We ran PET-MAD-S 1.6 (machine-learned potential) on GaAl2As3 (space group Cmc21) and found that its bulk modulus B0 is 68 GPa. When SrAl2SiSn (space group P3m1) is calculated with HSE06, the lowest optical phonon frequency at Γ (imaginary shown as negative) is 58.03 1/cm. When Ge4Mg2S2Se3Te (space group Cm, monoclinic) is calculated with PET-OMAD-S (machine-learned potential) (remark: doubtful: the cell and its end members may not have kept one structure), the mixing enthalpy with respect to Cm Mg2Ge4S3Se3 and Cm Mg2Ge4Te3Se3 is 7.042 meV per atom. We ran r2SCAN+D3(BJ) on ordered PbSi0.25Ge0.75 (space group P3m1, trigonal) and found that its DOS near EF (about ±0.2 eV) is 0.138 states/eV per atom. We ran PBEsol+D3 on Hg2InKSe4 (space group I222, orthorhombic) and found that its ΔHf is -0.6 eV per atom. When Ba3P2O8 (space group R-3m) (+4.5% shear strain between [1-100] and [11-20]) is calculated with AM05, the theoretical direct band gap is 5.267 eV. We ran HISS on CdIr2Sn2 (space group P-3m1) (+2% biaxial strain in the (0001) plane) and found that its theoretical VBM–CBM gap is 0.0 eV. When CuHf2Bi3 (space group P-4m2) is calculated with PET-OMat-S (machine-learned potential), the volume is 24 Å³/atom. When SrCa2TeO6 (space group R-3) is calculated with G0W0+BSE, the binding energy Eb of the lowest-energy direct exciton is 1.611 eV, the optical gap (lowest bright exciton) is 6.038 eV and the index of refraction n at a wavelength of 589 nm accounting for electron-hole attraction is 1.796. We ran optB88-vdW on AuIn2Ti (space group P4/mmm, tetragonal) (uniaxial strain ∥ [001]: -3.6%) and found that its DOS near EF (about ±0.2 eV) is 0.566 states/eV per atom, its mean carrier speed at the Fermi energy is 4.032 10⁵ m/s, its E_strained − E_unstrained is 6.687 meV per atom and its tension-positive uniaxial stress is -2.709 GPa. When AgCuSb (space group F-43m, cubic) is calculated with GGA-PBEsol, the lowest optical phonon frequency at Γ (imaginary shown as negative) is 114.8 1/cm. When γ′-trinickel aluminide (space group Pm-3m, cubic) (under biaxial strain of +1.2% in the (110) plane) is calculated with GGA-PBEsol (remark: without LO-TO splitting), the highest optical phonon frequency at Γ is 341 1/cm.